Computed values

At the r2SCAN+rVV10 level, Al2Te5 in Cmc21 shows a ΔHf of -0.4 eV per atom.
According to hybrid DFT (HSE06), cubic perovskite TlNiF3 has a calculated electronic band gap of 4.4 eV.
At the DFT (PBEsol) level, Ba3 Hf1 P6 Zr2 in C2/m shows a bulk elastic modulus of 77 GPa.
At the hybrid DFT (HSE06) level, Ag1 Au2 Sn1 in R3m shows a ΔHf of 0.0 eV per atom.
According to hybrid DFT (HSE06), ordered AlP0.5As0.5 in Pmn2_1 (+1.2% uniaxial strain parallel to [010]) has a calculated smallest direct gap of 2.370 eV and a mh* (harmonic average over directions) of 0.382 m_0.
At the DFT (PBEsol) level, ordered Cd0.5Hg0.25Zn0.25S in Pm (Pm-ordered, unlike-pair fraction 62%) shows a mean atomic volume of 23 Å³/atom.
According to DFT (LDA), Ge1 In1 Nb1 Ta1 in P-3m1 has a calculated electronic band gap of 0.0 eV.
At the GLLB-SC level, Cd1 Se4 Te2 Zn5 in P31m (ε_biax = +1.6% in the (0001) plane, all other strains zero) shows a mh* (harmonic average over directions) of 0.276 m_0.
At the r2SCAN+SOC level, Co1 F2 H4 O2 in C2/m shows a net magnetization of 0.3 μB per atom.
At the SOGGA level, Heusler FeCo2Ge in Fm-3m (remark: doubtful: the average over energy may be far from the value at the Fermi level itself, and can even change the other way) shows an electronic DOS in a window of about ±0.2 eV centered on the Fermi energy of 1.200 states/eV per atom.
At the DFT (r2SCAN) level, Bi2 Co2 In1 in P2_1/m (remark: doubtful: it includes the strain energy of another functional's geometry) shows a ΔHf of 0.3 eV per atom.
At the r2SCAN+D3(BJ)-ATM level, Nb2 Se8 Ta1 W1 in Pmm2 shows a mean atomic volume of 22 Å³/atom.